Computed values

(101)-oriented α-cristobalite SiO2 with a single-silanol surface concentration of 4.9 × 10¹⁴ cm⁻², F atom (in FXe; bonded to Xe) of reacted XeF2 (split into FHOXe (with OH from the slab, with no bond to the surface) and F (on Si)), surface concentration Γ = 0.61 nm⁻² by HSE06 ΔSCF on r2SCAN+rVV10 geometries (remark: not checked against measurements; other products may be lower) => ΔEB(F 1s) relative to Xe-bonded F in XeF2 gas -1.73 eV
zinc oxide, Ga–vacancy complex (Ga_Zn–V_Zn), charge 0, spin 1/2, about C1 symmetry, nucleus: O with 4 Zn at 1.96 to 1.99 Å, 3.01 Å from the atom with the most spin, the lower in isotropic coupling's size of 2 such by PBEsol on HSE06 geometries => a_iso(¹⁷O) -1.13 MHz, axial component of the ¹⁷O hyperfine tensor, (A∥ − A_iso)/2 -6.52 MHz, ¹⁷O quadrupolar coupling constant CQ -0.55 MHz, spin-up minus spin-down electron count in the atom's Voronoi cell 0.038 electrons
4H-silicon carbide [P63mc, hexagonal], substitutional In impurity at the C site, site 2b, first coordination shell 4 × Si, average site–Si distance 1.88 Å by r2SCAN with HSE06 band edges (remark: the host's gap may be too narrow; this method missed its lab check) => double donor level (+/2+) above Ev 1.16 eV, double donor level (+/2+) below Ec 1.98 eV, donor level (0/+) above Ev 1.78 eV, donor level (0/+) below Ec 1.36 eV, acceptor level (−/0) above Ev 2.22 eV, acceptor level (−/0) below Ec 0.92 eV
clean W(110) compared with amorphous SiO2 with an OH density of 4.1 nm⁻², initial uptake of HfI4 after the inhibitor (dimethylamino)trimethylsilane (100 Pa; a full layer wherever it stays), 10 Pa precursor partial pressure by transition-state theory on r2SCAN+rVV10 (no better than guessing on published processes) (remark: this method missed its lab check on sticking probabilities; first steps on ideal surfaces, not a film's selectivity; one patch of a glass that a learned potential made; the reference surface relaxed to a lower form; the slab has a lower form; this approach missed its lab check on selectivity; uptake on SiO2 may be too high; uptake on W(110) is rough) => decadic logarithm of the uptake rate ratio r(W(110))/r(SiO2) at 150 °C 20.5, decadic logarithm of the uptake rate ratio r(W(110))/r(SiO2) at 250 °C 16.6
an extra Na atom in amorphous ZnSnO3, charge +1, Fermi level at mid-gap, mean over cells' lowest sites by HSE06 on r2SCAN geometries (remark: not checked against measurements; a learned potential made the glass) => formation energy with μ_Na set to the energy of an isolated Na atom -3.96 eV
loss of the N(CH3)2 ligand from W(N(CH3)2)* to the W(110) surface, leaving W* by optB88-vdW//rev-vdW-DF2 (remark: this method puts whole depositions too far uphill) => ΔrE for separately adsorbed species -0.10 eV
reaction [Ru(H2O)6]³⁺ + C2H3N3 ⇌ [Ru(C2H3N3)(H2O)5]³⁺ + H2O in aqueous solution, ligand, in any protonation state: 1,2,3-triazole by r2SCAN-D4/SMD//B3LYP-D4 with 12 explicit outer waters (remark: the same calculation in ωB97M-V/SMD missed its lab check; the method's mean absolute error on like measurements is 1.9 log units) => base-10 logarithm of the binding constant K at 25 °C 8.2
bond-breaking step that turns adsorbed CH3N(CH)CH2CH2N(CH3)CH3 into adsorbed CH3N(C)CH2CH2N(CH3)CH3 plus hydrogen adatom on Al/Ni-terminated NiAl(110) by RPBE//rev-vdW-DF2 => activation energy from the adsorbed reactant 0.54 eV
monoclinic (P21/c) Hf0.5Zr0.5O2 with N on 1.56% of the anion sites and F on 1.56% of the anion sites, fully relaxed, single Hf16Zr16O62NF SQS by r2SCAN+rVV10 (remark: not checked against measurements) => ⟨ε∞⟩ 4.75
polar orthorhombic (Pca21) ZrO2 with uncompensated vacancies on 1.56% of the O sites, (111) film at 0% biaxial strain, Zr32O63 cell by r2SCAN+rVV10 (remark: not checked against measurements) => mean static relative permittivity at constant strain 25.0, out-of-plane static dielectric constant at fixed strain 25.2, ⟨ε∞⟩ 5.28, clamped static relative permittivity along a (long axis) 21.6, static dielectric constant along b at fixed strain 26.8, static relative permittivity εr along the polar c-axis at constant strain 26.7
the aqueous cleavage of the Si-O bond of Si(OSiH3)2(OH)-OSiH3 (a cluster model of SiO2) by HCl, 3 further explicit waters, etchant at 1 mol/L, its parts already together, an alternative to the lowest path found, associative path by PBE0-D3(BJ)/SMD//B3LYP-D4 (remark: this method missed its lab check) => overall free-energy barrier ΔG‡ (25 °C, largest climb from the reactants or any earlier minimum) 97.3 kJ/mol
intermediate in the aqueous cleavage of the Si-O bond of Si(OH)-O at a bridgehead of the cage Si(OSiH2O)3SiH (a cluster model of SiO2) by H3PO4, 3 further explicit waters, etchant at 1 mol/L, associative path; at this point: adduct by ωB97M-V/SMD//B3LYP-D4 => Si(central)–O(leaving) Wiberg index 0.57, net atomic charge of the silicon centre from intrinsic atomic orbitals 1.87 e, IAO partial charge of the leaving oxygen atom -1.03 e